When ordered AlAs₀.₆Sb₀.₄ in R3m (keeping the Ga₅As₃Sb₂ lattice) is calculated with HISS, the theoretical smallest direct gap is 1.733 eV.
We ran PET-OMat-S (machine-learned potential) on Mo1 Ti5 in Cmmm (keeping the V₅Mo lattice) and found that its lowest optical phonon at the zone centre (negative if imaginary) is 87.94 cm⁻¹.
When V6CN2 in P312 is calculated with HSE12, the elastic constant C33 is 547.6 GPa, the elastic constant C44 is 171.1 GPa, the Poisson's ratio (Hill average) is 0.272, the longitudinal speed of sound in a polycrystal is 9.197 km/s, the transverse speed of sound in a polycrystal is 5.148 km/s and the elastic Debye temperature is 788.0 K.
We ran rev-vdW-DF2 on Ga2 Mg1 in P6̄2m (remark: doubtful: it includes the strain energy of another functional's geometry) and found that its formation energy is 0.0 eV/atom. Measurements on Ga2 Mg1 (phase not stated) find a formation enthalpy of -34.2 kJ/mol, or -0.11815 eV/atom (referred to solid Mg and solid Ga).
We ran SCAN+rVV10 on alpha-nickel monosulfide in P6₃/mmc and found that its formation energy is -0.4 eV/atom. When it is measured, the formation enthalpy is -92.8 kJ/mol (NiAs type, 298 K).
When Lu3AgO6 in P-1 is calculated with HSE12, the electron effective mass is 1.41 m_e.
We ran PET-OMat-S (machine-learned potential) on As2 Ga7 N3 Sb2 in P1 and found that its shear modulus (Hill average) is 45.80 GPa, its Young's modulus (Hill average) is 114.9 GPa, its highest zone-centre vibration of the computed cell is 495.0 cm⁻¹, its energy of mixing from Ga7N3As4 and Ga7N3Sb4 in the R3 structure is 16.53 meV/atom, its Poisson's ratio (Hill average) is 0.254 and its longitudinal speed of sound in a polycrystal is 4.901 km/s.
We ran HSE06 on Au1 Fe4 Sc1 in F4̄3m and found that its lowest optical phonon at the zone centre (negative if imaginary) is 93.62 cm⁻¹.
When BaPb2F6 in Immm (at 7.5 GPa) is calculated with PBEsol, the static dielectric constant is 14.
When As2 Bi1 In4 N1 in I4̄ is calculated with LDA, the theoretical band gap is 0.0 eV.
We ran MACE-MPA-0 (machine-learned potential) on MgCu3In2 in P-3m1 and found that its lowest optical phonon at the zone centre (negative if imaginary) is 42.52 cm⁻¹.
When Cu2 Ni1 O4 Pb1 in P2/m is calculated with PET-OMat-S (machine-learned potential) (remark: not the ground state), the volume is 14 Å³/atom.
When CsNaMg2AsP in Imm2 is calculated with r2SCAN, the mean electronic relative permittivity is 5.911 and the long-wavelength refractive index (mean over directions) is 2.431.
We ran HSE06 on Be1 N2 Pb1 in I4̄2d (keeping the BeGeN₂ lattice) and found that its mean distance to the nearest neighbour is 1.731 Å and its mean distance from the Pb site to its 4 nearest neighbours is 2.046 Å.
When Br3 Cl2 Cs2 I1 Sn2 in Amm2 is calculated with LDA, the theoretical band gap is 0.5 eV.
We ran AM05 on Ni2 Sc3 Zn1 in P4/mmm and found that its volume is 16 Å³/atom.